compound  symmetry  system  functional  result
LaAsS  Pnma  elements: metals  r²SCAN  energy of the cheapest swap of two unlike atoms 4.69 eV
Sn₃Si₂O(PO₄)₆  R3̄  -  r²SCAN  energy of formation -2.37 eV/atom